formula	symmetry	functional	DFT (RPBE) adsorption energy for N* [eV]
Ga4TmZr	Imm2	RPBE	-0.98